Simulation summary

* magnesium silicide (Mg2Si) (Fm-3m), (110) in-plane biaxial strain of -1.5%: r2SCAN meta-GGA energy relative to the unstrained cell 4.352 meV/atom, mean in-plane stress, positive in tension -2.252 GPa